Simulation summary

r2SCAN with HSE06 band edges gives Cl on S's site in MgBe2S3 in Cc (site 4a at 0.35 0.4 0.09, in the growth that favours it most) (remark: further charges may be stable) a charge-state +1 formation energy (EF at the VB maximum) of -1.63 eV and a charge-state -1 formation energy (EF at the VB maximum) of 6.24 eV.
r2SCAN with HSE06 band edges gives Sb vacancy in Pa3Rh3Sb4 in I-43d (in the growth that favours it most) an energy of defect formation with the Fermi level at the gap centre of 2.38 eV.
HSE06 gives a disordered solid solution of GdNb0.375Ta0.625O4 in C2/c, No. 15 a calculated bandgap of 5.35 eV.
r2SCAN with HSE06 band edges predicts that N vacancy in Y4N2S3 in Pnnm (remark: further charges may be stable) has a triple donor level (3+/2+) above Ev of 1.25 eV, a triple donor level (3+/2+) below Ec of 0.88 eV, a double donor level (2+/+) above Ev of 2.04 eV and a double donor level (2+/+) below Ec of 0.09 eV.
r2SCAN predicts that hexagonal AlPO4(10-12) in P6222, No. 180 (O-terminated, with O beneath) has an energy of filled surface states above the top of the valence band of 2.07 eV, a lowest empty surface level below the bottom of the conduction band of 0.70 eV and a directionally averaged tensile surface stress of 1.2 N/m.
r2SCAN with HSE06 band edges predicts that a V(Ba) center in trigonal Nb2ZnBa3O9 in P-3m1, No. 164 (crystallographic site 2d, x/a = 1/3, y/b = 2/3, z/c = 0.34) (remark: further charges may be stable) has a ZPL energy for electron capture by the +3 charge state of 3.41 eV, a lattice relaxation energy for electron capture by the +3 charge state of 0.92 eV, an avg. phonon energy (e⁻ capture at q = +3) of 85 meV, a Huang–Rhys factor S (lower bound, electron capture, q = +3) of 10.9, a classical energy barrier to non-radiative electron capture by the defect in charge state +3 of 1.68 eV and an emission peak energy for radiative electron capture in charge state +3 of 2.49 eV.
r2SCAN gives a V(Nb)× center in sulvanite NbCu3S4 in P-43m, No. 215 (Nb-rich conditions) an E_form of 6.24 eV.
HSE06 gives a random alloy of Ga0.633As0.367P in F-43m (remark: The cell didn't keep the structure that is given, since its atoms moved up to 0.9 Å from their sites and it was strained by 7%, so its values are those of a distorted form) a calculated bandgap of 0.48 eV.
HSE06 predicts that Al on Ge's site in BeZnGe2As4 in I-42m has an acceptor level (0/−) above Ev of 0.02 eV and an acceptor level (0/−) below Ec of 0.44 eV.
r2SCAN+rVV10 gives wurtzite HgSe(21-30) (HgSe-terminated, with HgSe beneath) an out-of-plane displacement of outer mercury atoms (positive away from the slab centre) of -0.61 Å and an out-of-plane displacement of outer selenium atoms (positive away from the slab centre) of 0.13 Å.
r2SCAN gives the (10-10) surface of CaZnOS in P63mc (ending in half a plane of Zn2O2 over CaS, from the bulk band edges) a conduction band minimum below the vacuum level of 2.12 eV.
r2SCAN+rVV10 with HSE06 band edges predicts that a Cd(B) center in hexagonal BN (remark: further charges may be stable) has an acceptor level (0/−) above Ev of 3.03 eV and an acceptor level (0/−) below Ec of 2.49 eV.
r2SCAN with HSE06 band edges gives a H(i) center in tetragonal Ga2MgSiAs4 in I-42m, No. 121 a transition level (+/−) above Ev of 0.88 eV and a transition level (+/−) below Ec of 0.67 eV.
r2SCAN+rVV10 with HSE06 band edges predicts that an Al(Be) center in tetragonal SnBeAg2Se4 in I-42m, No. 121 (at the chemical potential limit most favorable to the defect) (remark: further charges may be stable) has a charge-state +1 formation energy (EF at the VB maximum) of -0.21 eV.
r2SCAN+U predicts that orthorhombic Mn3Ba4O10(010) in Cmce, No. 64 (BaO-terminated, with Mn beneath) has a local magnetic moment of the topmost Mn atoms of 2.46 μ_B.
HSE06 gives a Cu(Ta) center in monoclinic Ta2Cu3Tl3S8 in C2, No. 5 (remark: further charges may be stable) a transition level (3−/4−) above Ev of 1.78 eV and a transition level (3−/4−) below Ec of 0.84 eV.
r2SCAN with HSE06 band edges predicts that S on O's site in wurtzite BeO in P63mc (remark: further charges may be stable) has a photoluminescence linewidth at 300 K for recombination of a conduction-band electron with the defect in charge state +1 of 0.91 eV.
r2SCAN with HSE06 band edges gives a Si(Sb) center in double perovskite InBa2SbO6 (at the chemical potential limit most favorable to the defect) (remark: further charges may be stable) a charge-state 0 formation energy (EF at the VB maximum) of 3.42 eV and a charge-state -1 formation energy (EF at the VB maximum) of 4.77 eV.
r2SCAN gives the (20-1) surface of Zr8N7 in C2/m (ending in Zr4N4 over Zr4N3) a vacuum work function of 2.24 eV.
r2SCAN predicts that tetragonal CuBiOSe(100) in P4/nmm, No. 129 (CuBiOSe-terminated, with CuBiOSe beneath, from the bulk band edges) has a conduction band minimum below the vacuum level of 3.69 eV.
r2SCAN+rVV10 gives Bi4SeS5 in C2/m a distance between the nearest bismuth and sulfur atoms of 2.57 Å and a distance between the nearest bismuth and selenium atoms of 2.99 Å.
r2SCAN gives a neutral Ge vacancy in TiPdGe in P-62m (site 1a at 0 0 0, Ge-rich) a formation energy without structural relaxation of 2.09 eV and a total magnetic moment change ΔM of 0.0 μ_B.
r2SCAN+rVV10 predicts that the (001) surface of BaAu2S2 in I41/amd (ending in half a plane of BaS2 over 2 Au) has an energy of filled surface states above the top of the valence band of 0.25 eV and a directionally averaged tensile surface stress of 0.3 N/m.
r2SCAN+rVV10 predicts that triclinic AgBSe2 in P-1, No. 2 has an E_exfol of 14.4 meV/Å², an energy cost per atom of exfoliating a layer of 68 meV atom⁻¹, a monolayer ionization potential of 5.91 eV and a χ (monolayer) of 3.94 eV.